{"compound": "Ag2Ga2SeS3", "space_group": "C2", "system": "Cu on Ga's site", "method": "the study of a defect (r2SCAN, against HSE06's band edges, with one trapped carrier's self-interaction removed)", "formation energy of the defect with the Fermi level at mid-gap, under growth conditions that favour it [eV]": 0.77, "formation energy of the defect on its preferred site (Fermi level at midgap, most favourable chemical potentials) [eV]": 0.77}
{"compound": "Ba9 O24 Si6 Y2", "space_group": "R-3", "method": "r2SCAN+U ΔSCF, scaled to measurement", "predicted lowest Ce³⁺ 4f → 5d excitation energy [eV]": 3.21}
{"compound": "TaRh4Zn3", "space_group": "P4/mmm", "method": "r²SCAN", "net magnetization [μ_B/atom]": 0.00}
{"compound": "Hf2 N1", "space_group": "P42/mnm", "system": "(111) facet", "method": "r²SCAN", "remark": "on (111), O next to Hf, H to N", "r2SCAN dissociative adsorption energy of H2O (adjacent fragments) [eV]": -2.33}